Q: What does r²SCAN give for an ordered alloy with Sn on 1 of 16 Ge sites in Ge (germanium) (Fd-3m) (neutral Ge15Sn cell of symmetry F-43m)?
A: The average lattice constant a (per host unit cell) is 5.742 Å.

Task: estimate the RPBE result for an ordered alloy with Y on 1 of 16 Mo sites in Mo (Im-3m) (neutral Mo15Y cell of symmetry Pm-3m).
Answer: average lattice constant a (per host unit cell) 3.208 Å

Q: What does RPBE give for an ordered alloy with Sc on 1 of 8 Ti sites in TiN (Fm-3m) (neutral Ti7ScN8 cell of symmetry Fm-3m)?
A: The average lattice constant a (per host unit cell) is 4.302 Å.

Task: estimate the GGA-PBEsol result for an ordered alloy with Ga on 1 of 16 Ru sites in Ru (elemental ruthenium) (P63/mmc) (neutral Ru15Ga cell of symmetry P-6m2).
Answer: average lattice constant a (per host unit cell) 2.695 Å and average lattice parameter c referred to the host unit cell 4.257 Å